Computed values

* scandium magnesium germanide ScMgGe in Pnma: r2SCAN meta-GGA NN Mg–Ge separation 2.69 Å, NN Sc–Ge separation 2.85 Å
* barium cobalt fluoride Ba2CoF6 in I4/mmm: r²SCAN+U total magnetic moment per atom 0.0 μ_B/atom
* TaCsPS6 in P2_1/c: r²SCAN+rVV10 Bader partial charge averaged over Cs sites 0.85 e, Bader partial charge averaged over Ta sites 2.13 e, Bader partial charge averaged over P sites 1.64 e, Bader partial charge averaged over S sites -0.77 e
* Zr2TiAg intermetallic in P4/mmm: r2SCAN meta-GGA ΔH_f 0.0 eV atom⁻¹
* yttrium magnesium manganese carbide Y2MgMnC in P4/mmm: r2SCAN meta-GGA density of states at the Fermi level 0.43 per eV per atom
* CaLa2Cu4Si4 in Immm: r2SCAN meta-GGA Bader partial charge averaged over Ca sites 1.41 e, Bader partial charge averaged over La sites 1.52 e, Bader partial charge averaged over Cu sites -0.45 e, Bader partial charge averaged over Si sites -0.66 e
* thallium indium selenide Tl5In3Se8 in P-42m: r²SCAN+rVV10 ΔH_f -0.6 eV atom⁻¹
* AuAg2SiSe4 in I-42m: r²SCAN+rVV10 interband contribution to ε_2 at 3 eV 3.9, interband contribution to ε_2 at 5 eV 6.9